| formula | system | functional | remark | stable charge across the gap of Ge [e] |
|---|---|---|---|---|
| Ge dangling bond with two Ge back bonds and one O back bond near the Ge(001)/HfO$_2$ interface after F addition | d = 0.3 Å into Ge, interface 2: lower Ge(001)/HfO$_2$ | r2SCAN | one site in one model; shallow levels aren't counted; a lower structure may be missing | 0.00 |
| a Ge dangling bond (backed by three Ge) near the interface of GeO2 on Ge(001) | 1.4 Å into the Ge from interface 2 | r2SCAN | one site in one model; shallow levels aren't counted | -1 |
| Ge dangling bond (backed by two Ge and one O) with added OH near the interface of SiO2 on Ge(001) | Ge side of interface 1, d = 0.6 Å | HSE06 | one site in one model; shallow levels aren't counted; a lower structure may be missing | 0.00 |
| Ge dangling bond with two Ge back bonds and one O back bond near the Ge(001)/Al$_2$O$_3$ interface after H addition | interface 1 (Al$_2$O$_3$ on the upper Ge(001) face), 0.8 Å into the Ge | HISS | one site in one model; shallow levels aren't counted; a lower structure may be missing | 0.00 |